* Ba2Bi2O2Te3 (space group C2/m, No. 12): DFT-PBEsol (remark: doubtful) CBM effective mass 0.23 m₀
* SiAsS (space group P-1, No. 2), two-dimensional structure, N = 4 layers: revTPSS (remark: doubtful: the cell may not be fully relaxed) CBM effective mass 0.36 m₀
* PbCu2O2 (space group I4_1/amd, No. 141): SG4 CBM effective mass 0.33 m₀
* BaMg2Bi2 (space group I4/mmm): DFT-r2SCAN CBM effective mass 0.28 m₀
* Na2LiCoH6 (space group Fm-3m, No. 225): SOGGA CBM effective mass 0.85 m₀
* NaBaAgSnSe4 (space group I-4): DFT-r2SCAN CBM effective mass 0.26 m₀
* YBr3 (space group R-3, No. 148), two-dimensional structure, N = 4 layers: rVV10 CBM effective mass 1.10 m₀
* CuAgAl2S3Te (space group P1, No. 1): DFT-PBEsol CBM effective mass 0.20 m₀
* ScInAl4N6 (space group Cm): DFT (LDA) CBM effective mass 0.30 m₀
* WMoS4 (space group Pc, No. 7), two-dimensional structure, N = 2 layers: HSE06+D3 CBM effective mass 0.37 m₀
* NiCl2 (space group P6_3mc, No. 186), two-dimensional structure, number of layers: 1: HISS (remark: doubtful) CBM effective mass 1.35 m₀
* SrI2 (space group R-3m, No. 166), two-dimensional structure, N = 2 layers: DFT (LDA) CBM effective mass 0.56 m₀
* CsKNa2Te2 (space group P2_1/m, No. 11): DFT-r2SCAN CBM effective mass 0.25 m₀
* Hf2SSe3 (space group P21/m), sheet, 1 layer: HSE06+D3(BJ) (remark: doubtful) CBM effective mass 0.36 m₀
* TiCl2 (space group Cm, No. 8): r2SCAN+D3(BJ) (remark: doubtful) CBM effective mass 1.22 m₀
* Sb2Se3, sheet: DFT (LDA) CBM effective mass 0.12 m₀
* LiCuHPS4 (space group P1, No. 1): SG4 (remark: doubtful) CBM effective mass 0.68 m₀
* CdIn2GeN4 (space group I-42m, No. 121): HSEsol CBM effective mass 0.12 m₀
* InAl3P2Sb2 (space group P3m1, No. 156): SCAN+rVV10 CBM effective mass 0.22 m₀
* La2Zr2O5Te2 (space group I4/mmm, No. 139): DFT-PBEsol CBM effective mass 0.73 m₀
* Cs2SnCl2I2 (space group I4/mmm, No. 139): DFT-PBEsol CBM effective mass 0.24 m₀
* PbCdSn2S4 (space group Pm, No. 6): HISS CBM effective mass 0.23 m₀
* Cs2BrClF12 (space group R-3, No. 148): DFT-HSE06 (remark: doubtful) CBM effective mass 5.74 m₀
* KNaPdS2 (space group Cmc2_1, No. 36): HISS CBM effective mass 0.72 m₀
* Na2LaYTe3S (space group Pm): DFT-r2SCAN CBM effective mass 0.52 m₀
* InGaCrAlO6 (space group R3, No. 146): OFR2 CBM effective mass 0.36 m₀
* ZrSnSe4 (space group Cmc2_1, No. 36): MS-PBEl (remark: doubtful) CBM effective mass 0.51 m₀
* Al2InGaTe2Se2 (space group Pm, No. 6): rev-vdW-DF2 CBM effective mass 0.10 m₀
* Hf3PtS8 (space group P2/m, No. 10): HSE06+D3(BJ) CBM effective mass 0.67 m₀
* RbLiWO4 (space group I-4, No. 82): r2SCAN+D3(BJ) CBM effective mass 0.71 m₀
* NaAg3ZrSe2S2 (space group Cmm2, No. 35): DFT-PBEsol CBM effective mass 0.28 m₀
* Na3LiB4C4 (space group P-6m2, No. 187): LAK CBM effective mass 0.30 m₀